gas-phase reaction SrCp2 + NH3 → SrCp(NH2) + CpH / transition-state theory on ωB97M(2)//ωB97M-V (remark: not checked against measurements; the saddle lies below the separated products; the barrier from the reactants' complex may be much higher) / log10 of the pseudo-first-order rate coefficient (s⁻¹) at 200 °C under 100 Pa of the co-reactant: -9.3 / log10 of the pseudo-first-order rate coefficient (s⁻¹) at 300 °C under 100 Pa of the co-reactant: -6.2 / log10 of the pseudo-first-order rate coefficient (s⁻¹) at 400 °C under 100 Pa of the co-reactant: -4.7
gaseous RuBr2(CO), name: dibromo(carbonyl)ruthenium / ωB97M-V//ωB97X-D3(BJ) / Br 4p character of the orbital vacated on vertical ionization: 54 % / Ru 4d character of the orbital vacated on vertical ionization: 40 % / rms radius of the hole orbital for vertical ionization: 2.2 Å
gaseous In(allyl), name: (allyl)indium / ωB97M-V//ωB97X-D3(BJ) / In 5p character of the added electron's orbital in the geometry-optimised anion: 97 % / root-mean-square orbital radius r_rms of the excess electron (relaxed anion): 2.8 Å
clean TiN(100) versus NH2/NH-terminated amorphous Si3N4 (4.3 and 4.3 nm⁻², respectively), initial uptake of tricarbonyl(trimethylenemethane)ruthenium after the inhibitor butanethiol (100 Pa; a full layer wherever it stays), precursor at 10 Pa / transition-state theory on r2SCAN+rVV10 (no better than guessing on published processes) (remark: this method missed its lab check on sticking probabilities; first steps on ideal surfaces, not a film's selectivity; one patch of a glass that a learned potential made; the limits are for a further step that takes 1 s or no time; the slab has a lower form; this approach missed its lab check on selectivity; uptake on TiN(100) may be too low) / lower end of the estimated range of log10 of the TiN(100) versus Si3N4 uptake-rate ratio at 150 °C: -53.6 / lower end of the estimated range of log10 of the TiN(100) versus Si3N4 uptake-rate ratio at 250 °C: -43.7 / lower end of the estimated range of log10 of the TiN(100) versus Si3N4 uptake-rate ratio at 350 °C: -37.0 / upper limit of the base-10 logarithm of the uptake rate on TiN(100) relative to Si3N4 at 150 °C: -49.6 / upper limit of the base-10 logarithm of the uptake rate on TiN(100) relative to Si3N4 at 250 °C: -38.7 / upper limit of the base-10 logarithm of the uptake rate on TiN(100) relative to Si3N4 at 350 °C: -32.9
low-density amorphous InGaZnO4 (4.75 g/cm³), O atom (bonded to 2 In and 1 Ga; to 2 In, 1 Ga and 1 Zn without the defect; 3.18 Å from the defect) at an O vacancy holding two H (charge 0; as two H on metals; the missing O was bonded to 1 In and 3 Zn; nearest metals Zn at 1.9 Å, In at 2.0 Å, Zn at 2.1 Å, Zn at 2.9 Å and Zn at 3.1 Å) / HSE06 on r2SCAN geometries (remark: such values missed their lab check; a learned potential made the glass) / electric quadrupole coupling constant C_Q of the O-17 nucleus: 5.15 MHz
a 5-layer stack of BN in Ab Ba Ac Ba Ab stacking, sites lettered from the bottom, anions in capitals / optB86b-vdW (remark: not checked against measurements) / average electrostatic potential at the atoms of layer 2 relative to those of layer 1 (layers numbered from the bottom): 26.1 mV / average electrostatic potential at the atoms of layer 3 relative to those of layer 2 (layers numbered from the bottom): 137.6 mV / average electrostatic potential at the atoms of layer 4 relative to those of layer 3 (layers numbered from the bottom): -137.6 mV / average electrostatic potential at the atoms of layer 5 relative to those of layer 4 (layers numbered from the bottom): -26.1 mV
Cp adsorbed on Al-terminated θ-CuAl2(001) / rev-vdW-DF2 / net Bader charge of the adsorbate: -0.69 e / work function change upon adsorption at one adsorbate per 1.46 nm²: -0.16 eV / top harmonic vibrational frequency of the adsorbed species: 3126 cm^-1
Si DB (back-bond neighbors: 1 Ge, 1 O, 1 Si) near the SiO2/strained Si0.5Ge0.5(001) interface (in-plane lattice constant of Si), 0.7 Å into the Si0.5Ge0.5 from interface 2, total charge 0, reaction: Si• + H2O → Si-OH + H / LC-ωPBE + transition-state theory with a kT/h prefactor (remark: one path at one site in one model; the released atom ends up bonded, not free; not checked against measurements) / base-10 logarithm of the reverse rate constant (s⁻¹) including zero-point energy at 125 °C: -0.5 / base-10 logarithm of the reverse rate constant (s⁻¹) including zero-point energy at 400 °C: 5.2
reaction Ru(chd)(CO)3* → Ru(cyclo[CH2CHCHCHCHCH])(CO)3* + H* on Ru(0001) precovered with 7.5 H per nm², 1.59 nm² cell, chd: 1,3-cyclohexadiene / harmonic transition-state theory on r2SCAN+rVV10//rev-vdW-DF2 (remark: the same calculation in rev-vdW-DF2 missed its lab check on clean surfaces' barriers; may be too fast, as any rise to the separated fragments isn't counted) / decadic logarithm of the forward rate coefficient in s⁻¹ at 200 °C: 9.6 / decadic logarithm of the forward rate coefficient in s⁻¹ at 300 °C: 10.4 / decadic logarithm of the forward rate coefficient in s⁻¹ at 400 °C: 11.1 / base-10 logarithm of the reaction probability per incident gas molecule at 300 °C, if not blocked by the layer: 0.0
pseudomorphic Pt/Ag(111) / rev-vdW-DF2 (remark: the same calculation in r2SCAN+rVV10 missed its lab check on wetting; the program warned about an electronic state) / binding energy per atom of the first monolayer relative to free atoms (positive = bound): 5.61 eV
bcc Mo(110) / about 7 Å of melt-quenched MoO2 / fcc Cu(111) junction, the lowest in energy of 3 small samples, listed from the bottom up, matched at 11:14 surface cells, strained by up to 1.7%, each crystal's close-packed rows turned from the last one's by 4° / PBEsol + Landauer transport (remark: the same calculation in r2SCAN missed its lab check on sharp joins of pure metals; a learned potential made the glass; the film has reacted with the leads) / resistance-area product: 4.99 fΩ m² / average probability that an electron coming from the lower Mo is reflected: 85.7 % / mean electron reflectance for downward incidence from the upper Cu: 84.7 % / areal Landauer conductance: 0.1707 ×10¹⁵ S/m²
thermal Rh ALD recipe on Rh(111) with a Rh(C5H5)(COD) dose, then a dose of HI, then one of H2, doses: 10 Pa for 2 s then 100 Pa for 10 s then 100 Pa for 10 s, with 5 s purges, cod: 1,5-cyclooctadiene / a mean-field microkinetic model on r2SCAN+rVV10//rev-vdW-DF2 (worse than guessing on published processes) (remark: this model missed its lab check; the model has no sink for the precursor's carbon, so any that stays limits growth; no sign that the precursor is stable; the slab's lower magnetic state isn't used) / upper temperature limit of the ALD window (scanned from 50 to 400 °C): 400 °C
amorphous In-Ga-Zn-O (In:Ga:Zn = 1:1:2), Zn atom (neighbours O at 1.86, 1.88 and 2.00 Å; nearest metal Zn at 3.00 Å; 1.99 Å from the defect) at an O vacancy (charge +1; the missing O was bonded to 2 In and 2 Zn; nearest metals Zn at 2.0 Å, In at 2.1 Å, In at 2.3 Å, Zn at 2.5 Å and In at 3.2 Å) / HSE06 on r2SCAN geometries (remark: not checked against measurements; a learned potential made the glass; the isotropic part lacks core polarization; this form is never the stable one in HSE06) / isotropic part of the ⁶⁷Zn hyperfine interaction: 41.4 MHz / ⁶⁷Zn hyperfine principal value (smallest in magnitude): 35.6 MHz / intermediate-magnitude principal component of the zinc-67 hyperfine interaction: 38.2 MHz / ⁶⁷Zn hyperfine principal value (largest in magnitude): 50.3 MHz
a-TiO2 (4.1 OH/nm²), reaction [C6H6N]* + Ru(tmm)(CO)3 → [C6H6N]Ru(tmm)(CO)2* + CO (Ru(tmm)(CO)3 = tricarbonyl(trimethylenemethane)ruthenium) at a full inhibitor layer of aniline (bound by aniline + OH* → C6H6N* + H2O; 2.7 per nm²), 1.46 nm² cell, gas at 10 Pa / transition-state theory on optB88-vdW//r2SCAN+rVV10 (remark: not checked against measurements; an unconfirmed saddle; one patch of a glass that a learned potential made; with estimated vibrations) / log10 of the forward rate constant from the adsorbed state (s⁻¹) at 250 °C: -4.6
the aqueous cleavage of the Si-O bond of Si(C(CH3)3)(OH)2-OSiH3 (a cluster model of a low-k film or a silane's monolayer) by F⁻, 3 further explicit waters, etchant at 1 mol/L, associative path / ωB97M-V/SMD//B3LYP-D4 (remark: this method missed its lab check) / electronic energy change on forming the reactant complex from the isolated reactants: -56.7 kJ mol⁻¹ / ΔE_elec of TS1 (Si-F formation) vs. separated reactants: -16.3 kJ mol⁻¹ / E_el(adduct intermediate) − E_el(separated reactants): -31.0 kJ mol⁻¹ / electronic energy of the silicon–oxygen bond cleavage transition state (TS2) referenced to the infinitely separated reactants: -1.0 kJ mol⁻¹ / ΔE_el(separated reactants → product complex): -34.2 kJ mol⁻¹
the reaction TiF4* + Si* → TiF3* + SiF* on Si-terminated C54-TiSi2(111) / harmonic transition-state theory on rev-vdW-DF2 (remark: this method missed its lab check on barriers; the surface itself rearranges; the saddle is only one stage's, and another may be higher; DFT didn't follow the whole path) / log10(k_f/s⁻¹) at 200 °C, per site at unit coverages: 7.6 / log10(k_f/s⁻¹) at 300 °C, per site at unit coverages: 8.4 / log10(k_f/s⁻¹) at 400 °C, per site at unit coverages: 8.9
O vacancy near the SiO2/4H-SiC interface on the polar basal-plane faces, 1.7 Å into the amorphous SiO2 from interface 2, the C face, (000-1), of 4H-SiC against SiO2, at a site bonded to 2 Si / DFT (r2SCAN) (remark: one site in one model; the same calculation in HSE06 missed its lab check) / effective Hubbard correlation energy U of the defect at charge +1: 0.02 eV / effective Hubbard correlation energy U of the defect at charge 0: 1.60 eV / effective Hubbard correlation energy U of the defect at charge -1: 1.06 eV
a-SiCN:H with 21 at.% H (modeled as Si46N32C26H28), reaction Si-C + H2O → Si-OH + H-C of one molecule with one Si-C bond, at one 1.9 Å bond picked as typical, with the attacked Si bonded to 2 N and 2 C, and the leaving C to 2 H and 2 Si at angles of 107°, 110° and 112° to the bond / PBE0-D3(BJ) on r2SCAN+rVV10 geometries (remark: barely checked against measurements; the glass is a bond-switching model; this glass's gap and easiest reactions may be those of defects; probably about 0.2 eV too low, to judge by coupled cluster on molecules) / E_TS (vs. free gas + empty glass): 2.30 eV
fcc Ir(100) with one adsorbed Ir atom per cell, 118 Å² surface cell / PBEsol + Boltzmann transport (remark: the same calculation in r2SCAN missed its lab check) / diffuse scattering fraction 1 - p (0 for specular scattering): 0.495 / resistivity size-effect coefficient per surface, Δρ × t, thick-film limit: 3.63 μΩ cm nm / diffuse electron scattering cross section per defect: 27.4 Å² / Δ(ρd) at 1 defect/nm², relative to the clean surface: 2.01 μΩ cm nm
gas-phase dissociative ionization e⁻ + PMe3 → PMe2⁺ + CH3 + 2 e⁻ / PBE0-D3(BJ)//ωB97X-D3(BJ) (remark: not checked against measurements) / thermochemical threshold E_th(0 K): 11.00 eV
Sn in place of one Pt atom 4.6 Å below the Pt(111) surface / r2SCAN+rVV10 on rescaled rev-vdW-DF2 geometries (remark: the same calculation in rev-vdW-DF2 missed its lab check on pure metals) / energy to substitute tin for platinum, with solid α-tin and solid platinum as reservoirs: -1.50 eV
dissociative attachment process e + SiBr3I → Br + SiBr2I⁻ in the gas phase / B2GP-PLYP-D3(BJ)//ωB97X-D3(BJ) (remark: not checked against measurements) / thermochemical threshold E_th(0 K): 0.56 eV
α-cristobalite SiO2(101) slab with single (Q3) silanols at a coverage of 4.9 nm⁻², Zr atom (in Cl3H2HfO3Zr; bonded to 2 O and 3 Cl) of the adsorbed product of the step Hf-O-H* + ZrCl4 → Hf-O-ZrCl3* + HCl (earlier: HfCl4 binds at O-H and loses Cl as HCl, then H2O replaces the grafted group's Cl with OH, releasing HCl (three times)), coverage 0.61 per nm² / r2SCAN+rVV10 (remark: the product may have lower forms) / shortest Zr–O bond length: 1.95 Å / maximum Zr–O bond length: 2.23 Å / shortest Zr–Cl bond length: 2.35 Å / maximum Zr–Cl bond length: 2.43 Å / z coordinate relative to the highest non-hydrogen atom of the slab without adsorbate: 2.6 Å
bare β-Si3N4(0001), reaction Hf(NEtMe)4 → Hf(NEtMe)3* + NEtMe* (dissociative adsorption), 1.50 nm² cell / rev-vdW-DF2//r2SCAN+rVV10 (remark: not checked against measurements; other bonds change too) / overall reaction energy, from the separated reactants to the product: -5.39 eV
interstitial Zn in a bond-switching model of normal-density amorphous SiO2, charge 0, mean over cells / DFT (r2SCAN) (remark: not checked against measurements; the glass is a bond-switching model) / E_m (10 Å, from lowest-energy site): 1.03 eV
adsorbed WF6 on the hydroxylated (001) surface of monoclinic HfO2, with 7.6 bridging OH groups per nm², coverage 0.95 per nm², intact / ωB97M-V//r2SCAN+rVV10 (remark: not checked against measurements) / E_slab+ads − E_slab − E_ads,free: -1.65 eV
GaEt3 adsorbed on hydroxylated bixbyite In2O3(111), with 3.4 bridging OH per nm², coverage 0.56 per nm², intact / rev-vdW-DF2//r2SCAN+rVV10 (remark: not checked against measurements; at best metastable, as a reacted form is lower in r2SCAN+rVV10) / E_slab+ads − E_slab − E_ads,free: -1.23 eV
a-WO3 with 4.1 OH/nm² (W native oxide model), reaction hexyne → C6H9* + H* (by C-H scission; hexyne = 3-hexyne), 1.46 nm² cell / HSE06-D3(BJ)//r2SCAN+rVV10 (remark: r2SCAN+rVV10 missed its lab check on barriers; a lower path may exist; a spin crossing wasn't calculated; its electronic state is in doubt; one patch of a glass that a learned potential made) / ΔE‡ (from the adsorbed state): 1.98 eV / transition-state energy relative to the separated reactants: 1.14 eV
gas-phase dissociation BH3(py) → BH2(py) + H, py: pyridine / r2SCAN-D4//ωB97X-D3(BJ) (remark: not checked against measurements) / bond dissociation energy D_0: 2.83 eV
gaseous CHF2CH2, name: 2,2-difluoroethyl radical / ωB97M-V//ωB97X-D3(BJ) (remark: not checked against measurements) / vertical ionization energy: 10.15 eV / adiabatic ionization potential with rearrangement of the cation: 7.45 eV / vertical electron affinity: 0.77 eV / adiabatic electron affinity (anion is a weakly bound complex of fragments): 1.89 eV / anion VDE (anion is a weakly bound complex of fragments): 4.26 eV
electron-impact ion-pair formation from gas-phase MoCl(CO) producing MoCl⁻ and CO⁺ / r2SCAN-D4//ωB97X-D3(BJ) (remark: not checked against measurements; a ground state's spin is unsure) / thermochemical threshold E_th(0 K): 14.33 eV
pseudomorphic V on W(110) / DFT (PBEsol) (remark: the same calculation in r2SCAN+rVV10 missed its lab check on wetting; the program warned about an electronic state) / binding energy per atom of the first monolayer relative to free atoms (positive = bound): 6.29 eV